Relaxed structures from a DFT study of N on P's site at the coherent twin boundary on (111) in GaP (F-43m); a rotation twin

They can include metastable forms, forms that only their symmetry keeps from distorting, and reference structures, such as a clean host or a free molecule. Many lattices were held, and may come from another functional. Learned potentials proposed many of the starting structures, and made any amorphous part.

A periodic cell with the fault and a point defect at one site (144 Ga, 1 N and 143 P atoms), relaxed in r2SCAN:
288
Lattice="11.5961 -6.695 0 0 13.3901 0 0 0 37.8991" pbc="T T T"
Ga 9.664 -3.353 0.002
Ga 5.795 -3.346 0.002
Ga 3.862 0.03 0.049
Ga 7.729 -0.004 0.002
Ga 1.958 3.328 0.049
Ga 5.767 3.328 0.049
Ga 9.657 3.342 0.001
Ga 0.001 6.69 0.002
Ga 3.863 6.694 0.002
Ga 7.725 6.691 0.002
Ga 11.592 6.691 0.002
Ga 1.929 10.043 0.002
P 9.662 -3.351 2.366
P 0.004 0 2.365
P 3.864 0.048 2.437
P 7.723 0 2.365
P 11.595 -0.003 2.366
P 1.975 3.319 2.437
P 5.752 3.319 2.437
P 9.661 3.344 2.366
P 3.864 6.685 2.365
P 7.728 6.692 2.366
P 1.931 10.04 2.366
P 5.796 10.04 2.366
Ga 9.657 -1.116 3.144
Ga 9.667 5.579 3.144
Ga 3.864 8.918 3.144
Ga 1.941 -1.119 3.153
Ga 5.787 -1.119 3.153
Ga 0.003 2.237 3.153
Ga 7.725 2.237 3.153
Ga 11.594 2.229 3.154
Ga 1.926 5.569 3.153
Ga 5.802 5.568 3.153
Ga 7.729 8.924 3.154
Ga 3.864 2.229 3.454
P 9.654 -1.113 5.509
P 1.977 -1.047 5.51
P 5.753 -1.046 5.51
P 0.085 2.232 5.51
N 3.864 2.23 5.513
P 7.646 2.233 5.51
P 1.973 5.503 5.51
P 5.759 5.503 5.51
P 9.673 5.583 5.509
P 0 8.924 5.517
P 3.865 8.913 5.509
P 7.731 8.925 5.517
Ga 2.18 1.257 6.197
Ga 5.551 1.257 6.196
Ga 3.866 4.176 6.197
Ga 9.709 -5.569 6.291
Ga 7.699 -2.2 6.291
Ga 11.595 -2.233 6.284
Ga 9.618 1.125 6.291
Ga 7.734 4.463 6.284
Ga 1.946 7.764 6.291
Ga 5.786 7.764 6.291
Ga 0.033 11.189 6.291
Ga 3.866 11.154 6.284
P 1.981 1.142 8.588
P 5.753 1.142 8.587
P 3.867 4.409 8.588
P 9.673 -5.573 8.651
P 3.867 -2.229 8.651
P 7.722 -2.23 8.652
P 9.657 1.121 8.651
P 0.005 4.46 8.651
P 7.728 4.46 8.651
P 1.932 7.799 8.652
P 5.802 7.8 8.651
P 0.011 11.16 8.651
Ga 9.666 -3.339 9.443
Ga 0.033 0.017 9.398
Ga 3.867 0.008 9.448
Ga 7.701 0.017 9.398
Ga 11.59 -0.006 9.443
Ga 1.942 3.342 9.449
Ga 5.792 3.342 9.45
Ga 9.664 3.356 9.442
Ga 3.867 6.658 9.398
Ga 7.74 6.689 9.443
Ga 1.943 10.037 9.442
Ga 5.792 10.037 9.443
P 9.663 -3.342 11.821
P 0.018 0.009 11.791
P 3.868 0 11.825
P 7.718 0.009 11.791
P 11.593 0 11.821
P 1.935 3.348 11.825
P 5.801 3.348 11.826
P 9.669 3.352 11.821
P 3.868 6.677 11.791
P 7.739 6.695 11.821
P 1.938 10.037 11.82
P 5.798 10.038 11.821
Ga 9.676 -5.578 12.601
Ga 3.868 -2.234 12.613
Ga 7.727 -2.223 12.601
Ga 1.937 1.117 12.616
Ga 5.798 1.117 12.616
Ga 9.655 1.117 12.601
Ga 0.001 4.464 12.614
Ga 3.868 4.461 12.616
Ga 7.736 4.465 12.614
Ga 1.94 7.802 12.601
Ga 5.796 7.801 12.601
Ga 0.009 11.167 12.601
P 9.671 -5.579 14.971
P 3.869 -2.231 14.98
P 7.732 -2.226 14.971
P 1.935 1.117 14.982
P 5.801 1.117 14.982
P 9.663 1.116 14.971
P 0.002 4.465 14.981
P 3.868 4.465 14.982
P 7.734 4.465 14.98
P 1.938 7.809 14.971
P 5.798 7.809 14.971
P 0.004 11.164 14.971
Ga 7.734 -4.462 15.757
Ga 1.936 -1.115 15.77
Ga 5.801 -1.115 15.771
Ga 9.665 -1.114 15.768
Ga 0.002 2.233 15.771
Ga 3.868 2.233 15.772
Ga 7.734 2.233 15.77
Ga 1.935 5.581 15.771
Ga 5.801 5.581 15.771
Ga 9.668 5.581 15.767
Ga 0.003 8.929 15.757
Ga 3.868 8.926 15.768
P 7.733 -4.461 18.13
P 1.935 -1.114 18.139
P 5.801 -1.114 18.139
P 9.665 -1.113 18.137
P 0.002 2.234 18.139
P 3.868 2.234 18.14
P 7.734 2.234 18.139
P 1.935 5.582 18.139
P 5.801 5.582 18.139
P 9.667 5.582 18.137
P 0.003 8.929 18.13
P 3.868 8.928 18.137
Ga 5.801 -3.347 18.927
Ga 9.664 -3.345 18.927
Ga 0.002 0.002 18.931
Ga 3.868 0.002 18.93
Ga 7.733 0.002 18.93
Ga 1.935 3.35 18.931
Ga 5.801 3.35 18.931
Ga 9.667 3.35 18.927
Ga 0.002 6.699 18.927
Ga 3.868 6.697 18.931
Ga 7.734 6.698 18.927
Ga 1.934 10.043 18.927
P 5.8 -3.346 21.297
P 9.664 -3.345 21.297
P 0.002 0.002 21.299
P 3.867 0.002 21.3
P 7.733 0.002 21.299
P 1.934 3.35 21.3
P 5.8 3.35 21.3
P 9.666 3.35 21.297
P 0.001 6.698 21.297
P 3.867 6.698 21.3
P 7.733 6.698 21.297
P 1.934 10.044 21.297
Ga 9.665 -5.576 22.09
Ga 3.867 -2.23 22.09
Ga 7.732 -2.23 22.09
Ga 1.934 1.118 22.091
Ga 5.8 1.118 22.091
Ga 9.665 1.119 22.09
Ga 0.001 4.466 22.09
Ga 3.867 4.466 22.091
Ga 7.733 4.466 22.089
Ga 1.934 7.813 22.09
Ga 5.8 7.813 22.09
Ga 0.002 11.16 22.09
P 9.664 -5.577 24.46
P 3.866 -2.23 24.459
P 7.73 -2.23 24.46
P 1.932 1.117 24.46
P 5.798 1.118 24.46
P 9.664 1.118 24.46
P 0 4.466 24.459
P 3.866 4.465 24.46
P 7.731 4.465 24.459
P 1.932 7.812 24.46
P 5.798 7.813 24.46
P 0 11.16 24.46
Ga 7.731 -4.462 25.252
Ga 1.933 -1.115 25.251
Ga 5.798 -1.114 25.251
Ga 9.663 -1.114 25.251
Ga 0 2.234 25.251
Ga 3.865 2.233 25.251
Ga 7.731 2.233 25.251
Ga 1.933 5.581 25.251
Ga 5.798 5.581 25.251
Ga 9.663 5.581 25.251
Ga 0 8.929 25.252
Ga 3.865 8.928 25.251
P 7.729 -4.463 27.62
P 11.595 -4.464 27.62
P 1.93 -1.115 27.62
P 5.797 -1.115 27.62
P 9.662 -1.116 27.619
P 3.864 2.232 27.619
P 7.729 2.231 27.62
P 11.594 2.232 27.62
P 1.932 5.58 27.62
P 5.796 5.58 27.62
P 9.662 5.58 27.619
P 3.864 8.927 27.619
Ga 5.796 -3.347 28.416
Ga 9.662 -3.347 28.416
Ga 3.863 0 28.415
Ga 7.73 0 28.419
Ga 11.595 0 28.416
Ga 1.931 3.348 28.416
Ga 5.796 3.348 28.415
Ga 9.661 3.348 28.416
Ga 3.863 6.696 28.419
Ga 7.728 6.695 28.416
Ga 11.593 6.695 28.418
Ga 1.931 10.043 28.416
P 9.662 -3.349 30.797
P 3.862 -0.001 30.796
P 7.73 -0.003 30.801
P 11.594 -0.002 30.797
P 1.93 3.346 30.796
P 5.795 3.346 30.796
P 9.659 3.346 30.797
P 3.862 6.697 30.801
P 7.727 6.693 30.797
P 11.591 6.693 30.801
P 1.93 10.043 30.797
P 5.795 10.043 30.797
Ga 11.594 -4.464 31.592
Ga 5.795 -1.116 31.592
Ga 9.665 -1.12 31.594
Ga 3.863 2.231 31.588
Ga 7.727 2.23 31.591
Ga 11.593 2.231 31.587
Ga 1.93 5.577 31.592
Ga 5.794 5.577 31.592
Ga 9.656 5.576 31.594
Ga 3.862 8.931 31.594
Ga 7.728 8.926 31.588
Ga 1.93 12.274 31.591
P 11.594 -4.467 33.96
P 5.795 -1.116 33.96
P 9.669 -1.123 33.964
P 3.862 2.229 33.956
P 7.726 2.228 33.96
P 11.593 2.229 33.953
P 1.931 5.576 33.96
P 5.793 5.576 33.96
P 9.651 5.572 33.964
P 3.862 8.935 33.964
P 7.727 8.924 33.954
P 1.929 12.274 33.96
Ga 7.729 -2.234 34.745
Ga 9.661 1.112 34.744
Ga 11.591 4.461 34.744
Ga 1.93 7.81 34.745
Ga 5.794 7.811 34.745
Ga 9.659 7.807 34.745
Ga 3.862 -2.222 34.764
Ga 1.932 1.115 34.751
Ga 5.792 1.115 34.751
Ga 0.007 4.455 34.764
Ga 3.862 4.458 34.751
Ga 7.717 4.455 34.764
P 3.862 -2.21 37.14
P 7.731 -2.235 37.111
P 1.931 1.114 37.121
P 5.793 1.114 37.121
P 9.663 1.11 37.111
P 0.018 4.448 37.14
P 7.706 4.448 37.14
P 3.862 4.458 37.121
P 11.59 4.46 37.111
P 1.931 7.811 37.111
P 5.794 7.811 37.111
P 9.659 7.805 37.111

A periodic cell with the fault and a point defect at one site (144 Ga, 1 N and 143 P atoms), relaxed in r2SCAN:
288
Lattice="11.5961 -6.695 0 0 13.3901 0 0 0 37.8991" pbc="T T T"
P 5.798 -3.348 2.361
P 9.662 -3.348 2.361
P -0.001 -0.001 2.36
P 3.865 -0.001 2.36
P 7.731 -0.001 2.36
P 1.932 3.347 2.36
P 5.798 3.347 2.359
P 9.664 3.347 2.361
P -0.001 6.695 2.361
P 3.865 6.695 2.36
P 7.731 6.695 2.361
P 1.932 10.042 2.361
Ga 7.73 -4.464 3.156
Ga 1.932 -1.116 3.151
Ga 5.798 -1.116 3.151
Ga 9.663 -1.116 3.152
Ga 0 2.231 3.151
Ga 3.865 2.231 3.151
Ga 7.73 2.231 3.151
Ga 1.932 5.579 3.151
Ga 5.798 5.579 3.151
Ga 9.663 5.579 3.153
Ga 0 8.926 3.156
Ga 3.865 8.927 3.152
P 7.73 -4.464 5.527
P 1.932 -1.116 5.52
P 5.798 -1.117 5.52
P 9.664 -1.117 5.522
P 0 2.23 5.52
P 3.865 2.231 5.52
P 7.73 2.231 5.52
P 1.932 5.579 5.52
P 5.797 5.578 5.52
P 9.663 5.578 5.522
P 0 8.926 5.527
P 3.865 8.927 5.522
Ga 9.665 -5.581 6.315
Ga 3.865 -2.23 6.312
Ga 7.731 -2.229 6.315
Ga 1.933 1.115 6.311
Ga 5.798 1.115 6.311
Ga 9.661 1.114 6.315
Ga 0.001 4.461 6.312
Ga 3.865 4.463 6.311
Ga 7.73 4.462 6.312
Ga 1.935 7.809 6.315
Ga 5.796 7.809 6.315
Ga 0 11.16 6.315
P 9.669 -5.581 8.684
P 3.865 -2.23 8.68
P 7.73 -2.227 8.684
P 1.935 1.116 8.679
P 5.796 1.116 8.679
P 9.658 1.113 8.684
P 0.002 4.461 8.68
P 3.865 4.46 8.679
P 7.728 4.461 8.68
P 1.937 7.806 8.684
P 5.794 7.806 8.684
P 0.001 11.163 8.684
Ga 9.663 -3.347 9.473
Ga 0.009 0.004 9.491
Ga 3.865 0.003 9.478
Ga 7.721 0.005 9.492
Ga 1.936 3.345 9.478
Ga 5.795 3.345 9.478
Ga 9.664 3.348 9.473
Ga -0.001 6.694 9.472
Ga 3.865 6.683 9.492
Ga 7.732 6.694 9.472
Ga 1.934 10.041 9.473
Ga 5.798 10.041 9.472
P 9.662 -3.345 11.85
P 0.022 0.012 11.879
P 3.866 0.001 11.861
P 7.709 0.012 11.879
P 11.593 -0.001 11.85
P 1.935 3.346 11.861
P 5.797 3.346 11.86
P 9.665 3.35 11.851
P 3.866 6.67 11.879
P 7.735 6.694 11.85
P 1.935 10.039 11.851
P 5.796 10.039 11.85
Ga 9.667 -5.577 12.641
Ga 7.727 -2.23 12.641
Ga 9.66 1.118 12.641
Ga -0.001 4.463 12.643
Ga 7.732 4.464 12.643
Ga 1.933 7.806 12.641
Ga 5.799 7.806 12.641
Ga 0.004 11.159 12.641
Ga 3.866 11.156 12.643
Ga 1.961 1.132 12.688
Ga 5.769 1.132 12.688
Ga 3.865 4.43 12.689
P 9.665 -5.579 15.004
P 3.866 -2.224 15.005
P 7.731 -2.231 15.005
P 9.664 1.116 15.004
P 0.008 4.46 15.005
P 7.726 4.46 15.005
P 1.934 7.81 15.005
P 5.799 7.811 15.004
P 0.001 11.158 15.004
P 1.977 1.141 15.075
P 5.755 1.141 15.075
P 3.867 4.413 15.075
Ga 7.732 -4.463 15.792
Ga 1.928 -1.108 15.791
Ga 5.804 -1.108 15.791
Ga 9.67 -1.119 15.783
Ga 0.005 2.223 15.791
Ga 7.728 2.223 15.791
Ga 1.943 5.58 15.791
Ga 5.79 5.58 15.791
Ga 9.659 5.576 15.783
Ga 0.001 8.926 15.792
Ga 3.866 8.933 15.783
Ga 3.866 2.231 16.09
P 9.675 -1.121 18.147
P 1.973 -1.041 18.148
P 5.76 -1.04 18.148
P 0.086 2.229 18.149
N 3.867 2.232 18.148
P 7.648 2.229 18.149
P 1.98 5.508 18.148
P 5.755 5.508 18.149
P 9.655 5.574 18.147
P 3.867 8.939 18.147
P 7.732 -4.462 18.155
P 0.001 8.927 18.155
Ga 3.866 0.286 18.833
Ga 2.181 3.205 18.833
Ga 5.552 3.205 18.833
Ga 9.71 -3.359 18.929
Ga 5.787 -3.301 18.93
Ga 7.735 -0.001 18.924
Ga 9.62 3.336 18.93
Ga 0.035 6.661 18.93
Ga 3.867 6.699 18.924
Ga 7.7 6.663 18.93
Ga 11.594 6.694 18.924
Ga 1.946 10.088 18.929
P 3.866 0.054 21.225
P 1.981 3.321 21.225
P 5.752 3.32 21.225
P 9.673 -3.354 21.291
P 5.801 -3.336 21.291
P 0.003 0.001 21.292
P 7.729 0.002 21.293
P 9.656 3.34 21.291
P 0.011 6.692 21.291
P 3.867 6.692 21.292
P 7.722 6.692 21.291
P 1.932 10.053 21.29
Ga 3.866 -2.195 22.032
Ga 0.033 4.445 22.032
Ga 7.7 4.445 22.032
Ga 7.739 -2.228 22.078
Ga 1.941 1.12 22.081
Ga 5.791 1.12 22.081
Ga 9.665 1.107 22.078
Ga 3.866 4.455 22.081
Ga 11.589 4.466 22.078
Ga 1.941 7.816 22.078
Ga 5.792 7.816 22.078
Ga 9.663 7.803 22.078
P 3.866 -2.212 24.413
P 7.735 -2.233 24.444
P 1.934 1.116 24.445
P 5.797 1.117 24.446
P 9.667 1.113 24.445
P 0.017 4.454 24.413
P 3.866 4.462 24.446
P 7.714 4.453 24.413
P 11.593 4.462 24.444
P 1.934 7.815 24.444
P 5.797 7.815 24.444
P 9.662 7.808 24.444
Ga 7.731 -4.464 25.234
Ga 1.933 -1.116 25.229
Ga 5.799 -1.115 25.229
Ga 9.677 -1.124 25.219
Ga 0.001 2.231 25.229
Ga 3.865 2.231 25.238
Ga 7.731 2.231 25.23
Ga 1.934 5.579 25.229
Ga 5.798 5.58 25.229
Ga 9.65 5.571 25.218
Ga 0 8.927 25.234
Ga 3.865 8.942 25.219
P 7.731 -4.463 27.601
P 1.933 -1.116 27.597
P 5.797 -1.116 27.597
P 9.669 -1.119 27.591
P 0 2.232 27.597
P 3.865 2.232 27.603
P 7.731 2.232 27.597
P 1.932 5.579 27.597
P 5.799 5.579 27.597
P 9.658 5.576 27.59
P 0 8.926 27.601
P 3.865 8.934 27.59
Ga 5.798 -3.347 28.396
Ga 9.664 -3.348 28.395
Ga 3.865 -0.001 28.396
Ga 7.734 -0.002 28.388
Ga 1.932 3.348 28.396
Ga 5.798 3.348 28.397
Ga 9.662 3.347 28.395
Ga 0 6.694 28.396
Ga 3.865 6.699 28.387
Ga 7.73 6.694 28.395
Ga 11.592 6.693 28.388
Ga 1.933 10.043 28.395
P 5.798 -3.348 30.776
P 9.663 -3.347 30.776
P 3.865 -0.001 30.777
P 7.732 -0.001 30.771
P 1.932 3.348 30.777
P 5.798 3.348 30.777
P 9.663 3.348 30.776
P -0.001 6.695 30.776
P 3.865 6.696 30.771
P 7.731 6.695 30.776
P 11.595 6.694 30.771
P 1.933 10.042 30.776
Ga 7.731 -4.463 31.569
Ga 1.931 -1.116 31.568
Ga 5.799 -1.115 31.568
Ga 9.663 -1.116 31.569
Ga -0.001 2.231 31.568
Ga 3.865 2.232 31.569
Ga 7.731 2.23 31.568
Ga 1.933 5.58 31.568
Ga 5.797 5.58 31.568
Ga 9.663 5.579 31.569
Ga 0 8.927 31.569
Ga 3.865 8.926 31.569
P 7.73 -4.464 33.937
P 1.932 -1.116 33.936
P 5.798 -1.116 33.936
P 9.663 -1.116 33.937
P -0.001 2.231 33.936
P 3.865 2.231 33.937
P 7.73 2.231 33.936
P 1.932 5.579 33.936
P 5.797 5.579 33.936
P 9.663 5.579 33.937
P 0 8.926 33.937
P 3.865 8.926 33.937
Ga 9.663 -5.579 34.729
Ga 3.865 -2.232 34.728
Ga 7.73 -2.232 34.729
Ga 1.932 1.116 34.728
Ga 5.798 1.115 34.728
Ga 9.663 1.116 34.729
Ga 0 4.463 34.728
Ga 3.865 4.463 34.728
Ga 7.73 4.463 34.728
Ga 1.932 7.811 34.729
Ga 5.798 7.811 34.729
Ga 0 11.158 34.729
P 9.663 -5.58 37.098
P 3.865 -2.233 37.098
P 7.73 -2.232 37.098
P 1.932 1.115 37.098
P 5.798 1.115 37.098
P 9.663 1.115 37.098
P -0.001 4.463 37.098
P 3.865 4.463 37.098
P 7.731 4.463 37.098
P 1.932 7.81 37.098
P 5.798 7.81 37.098
P 0 11.158 37.098
Ga 5.798 -3.348 37.89
Ga 9.663 -3.348 37.891
Ga 0 -0.001 37.889
Ga 3.865 -0.001 37.889
Ga 7.731 -0.001 37.89
Ga 1.932 3.347 37.889
Ga 5.798 3.347 37.889
Ga 9.663 3.347 37.891
Ga 0 6.695 37.89
Ga 3.865 6.695 37.89
Ga 7.731 6.695 37.891
Ga 1.932 10.042 37.891

A periodic cell with the fault and a point defect at one site (144 Ga, 1 N and 143 P atoms), relaxed in r2SCAN:
288
Lattice="11.5961 -6.695 0 0 13.3901 0 0 0 37.8991" pbc="T T T"
Ga 9.658 -3.355 -0.004
Ga 3.862 0.007 -0.003
Ga 7.73 -0.001 -0.001
Ga 1.938 3.34 -0.003
Ga 9.672 3.347 -0.003
Ga 3.865 6.696 -0.001
Ga 7.735 6.704 -0.003
Ga 1.923 10.041 -0.003
Ga 0.002 0 0.298
P 9.702 -3.422 2.354
P 5.787 -3.341 2.354
N 0.001 0.002 2.356
P 3.782 0.005 2.355
P 7.731 0.001 2.362
P 1.895 3.273 2.354
P 5.81 3.356 2.353
P 9.709 3.42 2.355
P 0 6.683 2.354
P 3.865 6.695 2.362
P 7.816 6.7 2.354
P 1.887 10.113 2.354
Ga 1.686 -0.972 3.038
Ga 0.001 1.948 3.039
Ga 9.912 5.724 3.039
Ga 7.728 -4.46 3.13
Ga 9.675 -1.161 3.136
Ga 5.753 -1.103 3.135
Ga 3.87 2.235 3.13
Ga 7.764 2.266 3.136
Ga 1.92 5.534 3.136
Ga 5.844 5.593 3.136
Ga 0 8.924 3.13
Ga 3.832 8.961 3.136
P 1.887 -1.088 5.43
P 0.001 2.178 5.432
P 9.711 5.608 5.431
P 7.733 -4.464 5.498
P 5.79 -1.108 5.497
P 9.662 -1.125 5.497
P 3.865 2.232 5.499
P 7.742 2.237 5.497
P 1.934 5.569 5.497
P 5.807 5.587 5.497
P 0 8.93 5.498
P 3.855 8.931 5.497
Ga 3.834 -2.213 6.238
Ga 0 4.428 6.239
Ga 7.764 4.483 6.239
Ga 9.671 -5.582 6.287
Ga 7.724 -2.233 6.283
Ga 1.927 1.113 6.287
Ga 5.8 1.125 6.283
Ga 9.67 1.112 6.284
Ga 3.873 4.462 6.283
Ga 1.926 7.807 6.283
Ga 5.797 7.82 6.283
Ga 0.001 11.168 6.286
P 3.849 -2.221 8.619
P 7.728 -2.23 8.648
P 5.802 1.12 8.649
P 9.666 1.114 8.649
P 0.001 4.445 8.62
P 3.871 4.465 8.649
P 7.749 4.475 8.62
P 1.932 7.809 8.649
P 5.796 7.815 8.649
P 0.001 11.162 8.65
P 9.666 -5.579 8.65
P 1.933 1.116 8.651
Ga 5.786 -3.339 9.429
Ga 9.664 -3.347 9.439
Ga 0.001 0.002 9.449
Ga 3.866 0.002 9.44
Ga 7.732 0.001 9.443
Ga 1.935 3.348 9.44
Ga 9.666 3.349 9.44
Ga 5.813 3.357 9.429
Ga 0.001 6.681 9.429
Ga 3.866 6.696 9.443
Ga 7.732 6.698 9.44
Ga 1.932 10.044 9.44
P 5.794 -3.344 11.813
P 9.665 -3.346 11.82
P 0.001 0.001 11.827
P 3.867 0.001 11.821
P 7.732 0.001 11.823
P 1.934 3.349 11.821
P 9.664 3.349 11.821
P 5.804 3.351 11.814
P 0.001 6.69 11.814
P 3.866 6.696 11.823
P 7.731 6.696 11.821
P 1.934 10.043 11.821
Ga 9.663 -5.578 12.615
Ga 3.865 -2.23 12.616
Ga 7.729 -2.232 12.611
Ga 1.935 1.117 12.616
Ga 5.8 1.119 12.611
Ga 9.666 1.115 12.611
Ga 0.001 4.463 12.616
Ga 3.869 4.463 12.612
Ga 7.733 4.465 12.616
Ga 1.932 7.81 12.611
Ga 5.798 7.814 12.611
Ga 0.001 11.158 12.615
P 9.664 -5.578 14.983
P 3.866 -2.231 14.983
P 7.731 -2.232 14.98
P 1.934 1.117 14.984
P 5.799 1.118 14.98
P 9.666 1.116 14.98
P 0.001 4.464 14.983
P 3.868 4.463 14.98
P 7.732 4.464 14.983
P 1.932 7.811 14.98
P 5.799 7.813 14.98
P 0.001 11.158 14.983
Ga 7.731 -4.463 15.774
Ga 1.934 -1.115 15.774
Ga 5.799 -1.115 15.772
Ga 9.663 -1.116 15.772
Ga 0.001 2.232 15.774
Ga 3.867 2.233 15.774
Ga 7.732 2.232 15.772
Ga 1.934 5.579 15.772
Ga 5.799 5.581 15.773
Ga 9.665 5.58 15.774
Ga 0.001 8.927 15.774
Ga 3.865 8.927 15.772
P 7.731 -4.463 18.143
P 1.933 -1.116 18.144
P 5.799 -1.115 18.142
P 9.664 -1.116 18.142
P 0.001 2.232 18.143
P 3.867 2.232 18.143
P 7.732 2.232 18.142
P 1.934 5.579 18.142
P 5.799 5.58 18.142
P 9.664 5.58 18.144
P 0.001 8.926 18.143
P 3.866 8.927 18.142
Ga 5.798 -3.347 18.934
Ga 9.664 -3.347 18.935
Ga 0.001 0 18.935
Ga 3.866 0 18.935
Ga 7.731 0 18.935
Ga 1.933 3.348 18.935
Ga 5.799 3.348 18.935
Ga 9.664 3.347 18.935
Ga 0 6.695 18.934
Ga 3.866 6.695 18.935
Ga 7.731 6.695 18.935
Ga 1.933 10.042 18.935
P 5.798 -3.348 21.304
P 9.664 -3.348 21.304
P 0 0 21.305
P 3.866 0 21.304
P 7.731 0 21.304
P 1.933 3.348 21.304
P 5.799 3.347 21.305
P 9.664 3.347 21.304
P 0 6.695 21.304
P 3.866 6.695 21.305
P 7.731 6.695 21.304
P 1.933 10.042 21.304
Ga 9.664 -5.579 22.096
Ga 3.866 -2.232 22.096
Ga 7.731 -2.232 22.096
Ga 1.933 1.116 22.096
Ga 5.798 1.115 22.097
Ga 9.663 1.115 22.097
Ga 0 4.463 22.096
Ga 3.866 4.463 22.097
Ga 7.731 4.463 22.096
Ga 1.933 7.81 22.097
Ga 5.798 7.81 22.097
Ga 0 11.158 22.096
P 9.664 -5.58 24.465
P 3.865 -2.232 24.465
P 7.731 -2.232 24.466
P 1.932 1.115 24.465
P 5.798 1.115 24.466
P 9.663 1.115 24.466
P 0 4.463 24.465
P 3.865 4.463 24.466
P 7.731 4.463 24.465
P 1.933 7.81 24.466
P 5.798 7.81 24.466
P 0 11.158 24.465
Ga 7.731 -4.464 25.256
Ga 1.933 -1.117 25.256
Ga 5.797 -1.117 25.258
Ga 9.664 -1.117 25.258
Ga 0 2.232 25.256
Ga 3.865 2.231 25.256
Ga 7.731 2.232 25.258
Ga 1.932 5.578 25.258
Ga 5.798 5.578 25.258
Ga 9.663 5.578 25.256
Ga 0 8.927 25.256
Ga 3.865 8.927 25.258
P 7.731 -4.465 27.624
P 1.932 -1.117 27.625
P 5.797 -1.118 27.627
P 9.665 -1.117 27.626
P 0 2.231 27.624
P 3.864 2.23 27.625
P 7.73 2.232 27.627
P 1.931 5.578 27.627
P 5.798 5.577 27.627
P 9.663 5.578 27.625
P -0.001 8.927 27.624
P 3.866 8.927 27.627
Ga 9.663 -3.349 28.422
Ga -0.001 -0.001 28.42
Ga 3.864 -0.001 28.423
Ga 7.73 -0.001 28.419
Ga 1.932 3.346 28.423
Ga 5.794 3.345 28.426
Ga 9.664 3.347 28.423
Ga -0.001 6.698 28.425
Ga 3.865 6.694 28.42
Ga 7.731 6.694 28.423
Ga 1.931 10.042 28.423
Ga 5.801 10.04 28.425
P 5.806 -3.353 30.808
P 9.665 -3.349 30.803
P -0.001 -0.001 30.801
P 3.863 -0.003 30.804
P 7.73 -0.001 30.798
P 1.93 3.346 30.804
P 5.789 3.342 30.808
P 9.662 3.349 30.804
P -0.001 6.705 30.808
P 3.865 6.694 30.799
P 7.732 6.692 30.804
P 1.933 10.044 30.804
Ga 7.741 -4.47 31.61
Ga 1.93 -1.115 31.598
Ga 5.799 -1.118 31.591
Ga 9.664 -1.115 31.591
Ga -0.001 2.228 31.598
Ga 3.854 2.225 31.61
Ga 7.728 2.231 31.591
Ga 1.931 5.58 31.591
Ga 5.796 5.577 31.591
Ga 9.665 5.58 31.598
Ga 0 8.938 31.61
Ga 3.867 8.926 31.591
P 1.93 -1.115 33.967
P 5.799 -1.12 33.955
P 9.664 -1.114 33.955
P 0 2.229 33.967
P 3.844 2.219 33.984
P 7.726 2.231 33.956
P 11.595 2.255 33.984
P 1.931 5.582 33.956
P 5.796 5.576 33.956
P 9.665 5.58 33.967
P 3.868 8.925 33.956
P 7.751 8.913 33.984
Ga 3.866 -2.233 34.746
Ga 7.734 -2.234 34.745
Ga 5.794 1.112 34.745
Ga 9.662 1.119 34.745
Ga -0.001 4.464 34.746
Ga 3.861 4.461 34.745
Ga 7.729 4.462 34.746
Ga 1.932 7.814 34.745
Ga 5.801 7.808 34.745
Ga 9.691 -5.596 34.793
Ga 1.905 1.099 34.793
Ga 0 11.19 34.792
P 7.73 -2.232 37.109
P 5.797 1.116 37.11
P 9.662 1.116 37.11
P 0 4.456 37.109
P 3.865 4.464 37.11
P 7.736 4.467 37.109
P 1.931 7.811 37.11
P 5.798 7.81 37.11
P 3.859 11.16 37.109
P 9.708 -5.605 37.181
P 1.89 1.091 37.181
P -0.001 11.208 37.18
Ga 5.793 -3.345 37.889
Ga 11.595 -0.006 37.888
Ga 5.803 3.351 37.888
